Calculated properties

Task: estimate the r²SCAN result for alpha-Y2NCl3.
Answer: first-order pressure coefficient of the electronic gap -1.1 meV/GPa, theoretical volume deformation potential of the band gap aV 0.07 eV, theoretical derivative of the smallest direct gap with respect to ln V -0.04 eV and bulk modulus (K) 64.0 GPa

Task: estimate the r²SCAN+rVV10 result for ZnGeF4 in P-1.
Answer: shortest Ge–F distance 1.86 Å and shortest Zn–F distance 1.89 Å

Task: estimate the r²SCAN result for La2RhAl in Amm2 (remark: metallic, and in good metals electrons carry most of the heat).
Answer: ratio of bulk to shear moduli (K/G) 3.60, speed of sound (longitudinal) 3.43 km s⁻¹, transverse acoustic velocity 1.55 km s⁻¹, average speed of sound 1.74 km s⁻¹, ΘD 175 K and minimum lattice thermal conductivity 0.41 W m-1 K-1

Q: What does r²SCAN+U shifted to the HSE06 gap give for UTaO5 in P2221?
A: The direct absorption onset at α = 1 μm⁻¹ is 3.69 eV, the theoretical absorption onset relative to the band gap is 0.51 eV, the direct absorption onset at α = 10 μm⁻¹ is 4.58 eV, the direct absorption coefficient at 589 nm is 0.00 per μm and the ideal solar cell efficiency η (thickness L = 0.5 μm, direct absorption) is 0.6 %.

Q: What does r²SCAN give for ScAlSi in Cmcm?
A: The Sc 3d orbital occupancy per atom is 2.0, the occupied Sc 3d band center relative to the Fermi level is -2.07 eV, the Al 3p orbital occupancy per atom is 2.2, the occupied Al 3p band center relative to the Fermi level is -4.47 eV, the Si 3p orbital occupancy per atom is 3.1 and the occupied Si 3p band center relative to the Fermi level is -3.27 eV.

Task: estimate the r²SCAN result for Na2ZnSn3 in Cm.
Answer: Zn-site Vzz 1.04 ×10²¹ V/m², (Vxx − Vyy)/Vzz at the Zn site 0.40, absolute value of eQV_zz/h at the zinc nucleus 3.07 MHz and position of the highest-frequency peak in the zinc NQR spectrum 0.895 MHz

Q: What does r²SCAN give for Sc6Ir5Cu in Cmmm?
A: The interband part of Im ε(ω) at a photon energy of 0.5 eV is 89, the interband part of Im ε(ω) at a photon energy of 0.75 eV is 76, the interband part of Im ε(ω) at a photon energy of 1 eV is 54, the interband part of Im ε(ω) at a photon energy of 1.25 eV is 34, the interband part of Im ε(ω) at a photon energy of 1.5 eV is 21 and the interband part of Im ε(ω) at a photon energy of 2 eV is 12.

Q: What does r²SCAN give for Ti6ON5 in C2/m?
A: The 11 component of the elastic stiffness tensor in Voigt notation is 501 GPa, the 12 component of the elastic stiffness tensor in Voigt notation is 163 GPa, the 13 component of the elastic stiffness tensor in Voigt notation is 167 GPa, the 22 component of the elastic stiffness tensor in Voigt notation is 497 GPa, the 23 component of the elastic stiffness tensor in Voigt notation is 176 GPa and the 33 component of the elastic stiffness tensor in Voigt notation is 484 GPa.

Task: estimate the r²SCAN+rVV10 result for Rb5SmO4 in Pmmn (remark: 4f levels left out).
Answer: theoretical E_gap 1.99 eV

Task: estimate the r²SCAN+rVV10 result for AuGa2Cl8 in C2/m.
Answer: total magnetic moment per atom 0.00 μB per atom

Q: What does r²SCAN+rVV10 give for NaPbIn2Br6 in R3?
A: The mean Bader basin volume V_Bader of Na is 9.8 Å³, the mean Bader basin volume V_Bader of Pb is 25.9 Å³, the mean Bader basin volume V_Bader of In is 25.8 Å³ and the mean Bader basin volume V_Bader of Br is 40.9 Å³.

Q: What does r²SCAN give for La2Cu2P3 in C2/m?
A: The La 5d contribution to N(EF) in states per eV per La atom is 0.030, the La 4f contribution to N(EF) in states per eV per La atom is 0.010, the Cu 3d contribution to N(EF) in states per eV per Cu atom is 0.013 and the P 3p contribution to N(EF) in states per eV per P atom is 0.024.

Task: estimate the r²SCAN+U result for Ba6Co7F26 in Cm.
Answer: energy separation to the next valence band of the same spin 0.03 eV and magnitude of the VBM offset between spin channels 0.05 eV

Task: estimate the r²SCAN+U result for Cd2Fe(PO4)2 in P-1.
Answer: mean Bader basin volume V_Bader of Cd 15.5 Å³, mean Bader basin volume V_Bader of Fe 12.9 Å³, mean Bader basin volume V_Bader of P 2.8 Å³ and mean Bader basin volume V_Bader of O 14.9 Å³

Q: What does r²SCAN+U give for MnRhTaO6 in P42nm?
A: The site-averaged Mn spin moment (incl. induced contributions) is 3 Bohr magnetons.

Q: What does r²SCAN+rVV10 give for C10H18AgN3O6 in P-1?
A: The mean Bader basin volume V_Bader of Ag is 23.7 Å³, the mean Bader basin volume V_Bader of C is 8.8 Å³, the mean Bader basin volume V_Bader of O is 16.9 Å³, the mean Bader basin volume V_Bader of N is 11.2 Å³ and the mean Bader basin volume V_Bader of H is 4.3 Å³.

Q: What does r²SCAN+U+rVV10 give for Cs3NiCl5 in P-1?
A: The Ni-site Vzz is 4.87 ×10²¹ V/m², the (Vxx − Vyy)/Vzz at the Ni site is 0.24, the absolute value of eQV_zz/h at the nickel nucleus is 19.1 MHz and the position of the highest-frequency peak in the nickel NQR spectrum is 9.63 MHz.

Task: estimate the r²SCAN result for Y6PN2S2 in C2/m.
Answer: Y 4d contribution to N(EF) in states per eV per Y atom 0.59, P 3p contribution to N(EF) in states per eV per P atom 0.075, N 2p contribution to N(EF) in states per eV per N atom 0.086 and S 3p contribution to N(EF) in states per eV per S atom 0.053

Task: estimate the r²SCAN result for TiNb2B2 in P4/mbm.
Answer: L* 79, CIELAB a* 0.00, b* value 5 and chroma C* 5

Q: What does r²SCAN give for Mg2Zr in Cmcm?
A: The bare intraband plasma frequency ħω_p is 4.25 eV, the minimum unscreened plasma energy over polarizations is 3.60 eV, the lowest plasmon frequency is 12.67 eV, the Q_LSP (−ε′/ε″) at 633 nm is 0.49, the total solar absorptance of an opaque surface is 31 % and the visible light transmission (VLT) through a 10 nm film is 22 %.

Q: What does r²SCAN shifted to the HSE06 gap give for WFeSn in F-43m?
A: The static refractive index n(0) is 4.90, the clamped-ion dielectric permittivity ε(∞) is 24.0, the n at 589 nm is 9.25, the direct absorption onset at α = 1 μm⁻¹ is 1.71 eV, the theoretical absorption onset relative to the band gap is 0.83 eV and the direct absorption onset at α = 10 μm⁻¹ is 1.97 eV.

Q: What does HSE give for Sr3OS2 in C2/c?
A: The theoretical smallest valence-to-conduction band separation at the same k-point is 3.68 eV and the theoretical electronic band gap Eg with SOC included is 3.62 eV.

Task: estimate the r²SCAN result for CaScAlSiO6 in C2.
Answer: 11 component of the elastic stiffness tensor in Voigt notation 203 GPa, 12 component of the elastic stiffness tensor in Voigt notation 87.1 GPa, 13 component of the elastic stiffness tensor in Voigt notation 68.0 GPa, 22 component of the elastic stiffness tensor in Voigt notation 187 GPa, 23 component of the elastic stiffness tensor in Voigt notation 68.1 GPa and 33 component of the elastic stiffness tensor in Voigt notation 276 GPa

Task: estimate the r²SCAN result for ZrNiAl2 in Cmcm.
Answer: bulk modulus 139 GPa